First-principles data

PBE0@PBE run on ZnCdSSe(11-20) slab (P3m1), 4.0 Å thin film finished: conduction band minimum below the vacuum level = 2.93 eV
DFT-LDA run on ZrHfC (Pmn2_1), W_{Hf}, on 1 of 8 sublattice sites finished: substitution energy E_sub = 0.65 eV
PW91 run on AlScBr2Cl4 (P-1) finished: hole conductivity effective mass (directional harmonic mean) = 1.104 m_e
DFT-LDA run on 3R-In2ZnS4 (remark: doubtful: it includes the strain energy of another functional's geometry) finished: formation energy per atom = -0.67 eV per atom